{"formula": "(10-11)-oriented rhombohedral TlZnGaO4 surface", "sg": "R3m", "xc": "DFT-r2SCAN", "remark": "may be polar", "surface energy [J/m²]": 0.87}
{"formula": "(21-31)-oriented hexagonal Hf3Zr surface", "sg": "P6_3/mmc", "xc": "DFT-r2SCAN", "surface energy [J/m²]": 2.06}
{"formula": "(211)-oriented cubic RhSbSe surface", "sg": "P2_13", "xc": "r2SCAN+rVV10", "remark": "may be polar", "surface energy [J/m²]": 1.51}
{"formula": "(20-21)-oriented hexagonal NaLi3Sr2Cd12 surface", "sg": "P-6m2", "xc": "DFT-r2SCAN", "surface energy [J/m²]": 0.62}
{"formula": "rhombohedral Al3O3(PO4)", "sg": "R3m", "case": "(11-23) surface plane", "xc": "DFT-r2SCAN", "surface energy [J/m²]": 1.77}
{"formula": "MgGa2SiN4", "sg": "Pmn21", "case": "(110) surface", "xc": "DFT-r2SCAN", "surface energy [J/m²]": 1.80}
{"formula": "(210)-oriented orthorhombic ScRhGe surface", "sg": "Pnma", "xc": "DFT-r2SCAN", "surface energy [J/m²]": 1.66}
{"formula": "(110)-oriented tetragonal Zn2TeS surface", "sg": "I-42d", "xc": "r2SCAN+rVV10", "surface energy [J/m²]": 0.52}
{"formula": "cubic HfO2", "sg": "Fm-3m", "case": "(111) surface", "xc": "DFT-r2SCAN", "surface energy [J/m²]": 1.10}
{"formula": "ZrNi4P2", "sg": "P42/mnm", "case": "(110) surface, no spin", "xc": "DFT-r2SCAN", "surface energy [J/m²]": 2.11}
{"formula": "(230)-oriented wurtz-stannite Cu2CdSiSe4 surface", "xc": "DFT-r2SCAN", "remark": "perhaps lowered by a distortion", "surface energy [J/m²]": 0.30}
{"formula": "(010)-oriented orthorhombic AlI2Cl5 surface", "sg": "Pmn2_1", "xc": "r2SCAN+rVV10", "surface energy [J/m²]": 0.08}
{"formula": "(301)-oriented tetragonal MgP2 surface", "sg": "I4_122", "xc": "DFT-r2SCAN", "surface energy [J/m²]": 0.85}
{"formula": "(211)-oriented β-LiAg surface", "sg": "Pm-3m", "xc": "DFT-r2SCAN", "surface energy [J/m²]": 0.78}
{"formula": "(21-31)-oriented hexagonal La3ZnCrS7 surface", "sg": "P6_3", "xc": "DFT-r2SCAN", "surface energy [J/m²]": 0.71}
{"formula": "(150)-oriented orthorhombic SnO surface", "sg": "Cmcm", "xc": "r2SCAN+rVV10", "remark": "perhaps lowered by a distortion", "surface energy [J/m²]": 0.25}